DFT results

compound & symmetry & functional & Fröhlich α for holes & electron polaron coupling constant α \\
\hline
S3 Sr1 & P$\bar{4}$2$_{1}$m, tetragonal & DFT-r2SCAN & 4.5 & 2.3 \\
Ag2Al2Te3Se & C2 & DFT-r2SCAN & 0.44 & 0.25 \\
In3AlN4 & Cm & DFT-r2SCAN & 0.87 & 0.28 \\
ordered Sc$_{0.5}$Al$_{0.5}$N & Pmc2$_{1}$, orthorhombic & DFT-r2SCAN & 1.4 & 1.8 \\
Ag2ZnSiS4 & Pc & DFT-r2SCAN & 1.1 & 0.54 \\